Compound; Symmetry; System; Theory; Remark; Result; experimental value
MnZn₂O₃; Cc; -; r2SCAN+U; -; "Zn rms displacement from equilibrium along a, ⟨u_a²⟩^(1/2), at 298 K 0.092 Å; rms displacement of Zn along the b axis at 298 K 0.091 Å; 298 K rms displacement ⟨u_c²⟩^(1/2) of zinc atoms 0.092 Å; Mn rms displacement from equilibrium along a, ⟨u_a²⟩^(1/2), at 298 K 0.096 Å; rms displacement of Mn along the b axis at 298 K 0.094 Å; 298 K rms displacement ⟨u_c²⟩^(1/2) of manganese atoms 0.099 Å"; -
ZrCuNaS₃; Cmcm; -; HSE06 with spin–orbit coupling; -; Seebeck coefficient α at 600 K without doping 79 uV/K; -
GaAuPt₆; P4/mmm; -; r2SCAN meta-GGA; -; "main component Vzz of the EFG tensor at Au 1.59 ×10²¹ V/m²; electric field gradient asymmetry η at the gold nucleus 0.00; magnitude of e²qQ/h at the Au site 21.0 MHz; highest ν_NQR(Au) 10.5 MHz"; -
Ir₃Sc₃Ge₂B; P6̄2m; -; r2SCAN meta-GGA; -; "main component Vzz of the EFG tensor at Ir 16.2 ×10²¹ V/m²; electric field gradient asymmetry η at the iridium nucleus 0.10"; -
NpTlLiS₃; Cmcm; -; r2SCAN meta-GGA; -; calculated Eg^dir 0.75 eV; -
IrPbLi₂O₆; R3; -; r2SCAN meta-GGA; -; net magnetization 0.0 μB/atom; -
FeSe₂ (010)/SiO₂ (100) (P4₁2₁2) heterointerface; -; -; r2SCAN+rVV10 with HSE06 band edges; -; "valence-band offset (FeSe₂ minus SiO₂) 3.53 eV; conduction-band offset (FeSe₂ minus SiO₂) -2.47 eV"; -
hcp cobalt metal; P6₃/mmc; -; r2SCAN with spin–orbit coupling; -; "magnetocrystalline anisotropy constant 0.85 MJ/m³; MCA energy 0.056 meV per magnetic atom; anisotropy field 1.1 T; κ (magnetic hardness) 0.54; upper limit of the energy product 723 kJ/m³"; magnetic anisotropy constant 0.41 MJ/m³ (hexagonal, 298 K, K1)
technetium trioxide fluoride (TcO₃F); P2₁/c; hole-type charge carriers; HSE06 with spin–orbit coupling; The holes are so heavy that they may hop rather than move in bands, which the calculation assumes; "peak τ-scaled power factor σS²/τ at 600 K 18 ×10¹⁰ W/(m K² s); peak τ-scaled power factor σS²/τ at 900 K 18 ×10¹⁰ W/(m K² s)"; -
Ga₂CoFe; I4/mmm; -; r2SCAN with spin–orbit coupling; -; "magnetocrystalline anisotropy constant -0.063 MJ/m³; MCA energy -0.0095 meV per magnetic atom"; -
β-CoCsO₂; -; -; r2SCAN meta-GGA; -; velocity of the slowest spin waves 1.5 km s⁻¹; -
Sr5P3; P63/mcm; -; r2SCAN+rVV10; -; "P 3p PDOS per atom integrated over occupied states 4.9; VBM-referenced center of mass of the occupied P 3p partial DOS -2.01 eV"; -